Crystal & Space group & Case & Functional & Remark & Result \\
\hline
BiInO$_4$ & Cmmm, orthorhombic & -0.75% biaxial strain in the (001) plane & SevenNet-l3i5 (machine-learned potential) & - & frequency of the lowest Γ-point optical mode (negative values denote imaginary frequencies) 70.98 cm⁻¹ \\
PdNi2Al & P4/mmm & at 5 GPa & LDA (VWN) & - & density of states within about 0.2 eV of the Fermi energy 1.015 states/eV per atom; average band velocity magnitude at E$_F$ 2.450 10⁵ m/s; spin polarisation near the Fermi level -21.89 %; maximum spin magnetic moment on a single atom 0.218 μB \\
Co$_5$NbTi$_4$ & P4/mmm, tetragonal & - & r2SCAN & - & lattice parameter a 3.006 Å; unit-cell edge length c 15.05 Å; D$_{calc}$ 7.071 g/cm^3; average nearest-neighbor distance 2.587 Å; minimum distance from Co to its nearest neighbors 2.562 Å; longest Co–neighbour distance in the first coordination sphere 3.006 Å \\
Hf2TaMoC4 & I4/mmm & - & PBEsol & - & frequency of the lowest Γ-point optical mode (negative values denote imaginary frequencies) 139.9 cm⁻¹ \\
Na2ZnSiS2Se2 & Fmm2 & +2.4% biaxial strain in the (010) plane & r2SCAN & without LO-TO splitting & highest optical phonon frequency at Γ 474 cm⁻¹ \\
CInLa$_2$Ni & P4/mmm, tetragonal & - & HISS & - & frequency of the lowest Γ-point optical mode (negative values denote imaginary frequencies) 54.34 cm⁻¹ \\
Cd$_3$PbS$_4$ & Cm, monoclinic & - & LDA & - & electron effective mass 0.36 m₀ \\
full-Heusler HfRu$_2$Sn & - & - & SOGGA11 & - & density of states within about 0.2 eV of the Fermi energy 0.126 states/eV per atom \\
GaMo$_6$Sb & Pm-3, cubic & - & WC & - & density of states within about 0.2 eV of the Fermi energy 0.502 states/eV per atom \\
SnSc4S7 & P-3m1 & - & LDA & - & formation energy from the elements -1.80 eV atom⁻¹ \\
Al$_2$In$_3$N$_2$P$_3$ & R3m, rhombohedral & - & HSE12s & - & computed energy gap 0.00 eV \\
N$_3$Ti$_2$Zr & P4/nmm, tetragonal & - & mBEEF & - & computed energy gap 0.00 eV \\
Cu$_2$HgSe$_2$Te$_2$Zr & Fmm2, orthorhombic & +2% biaxial strain in the (100) plane, other dimensions held & r2SCAN & - & energy relative to the unstrained structure 8.055 meV atom⁻¹; average in-plane stress (tensile positive) 2.260 GPa \\
Cs2TiBr5I & I4mm & -0.5% biaxial strain in the (110) plane & PBEsol & - & energy relative to the unstrained structure 0.092 meV atom⁻¹; average in-plane stress (tensile positive) -0.087 GPa \\
AlB3N4 & P-43m & - & PET-OMAD-S (machine-learned potential) & - & formation energy from the elements -1.11 eV atom⁻¹ \\
K2SCl6 & Fm-3m & - & AK13 & - & one-third of the trace of the high-frequency dielectric tensor 3.186; long-wavelength index of refraction (isotropic average) 1.785; signed birefringence (n$_ε$ − n$_ω$) 0.000 \\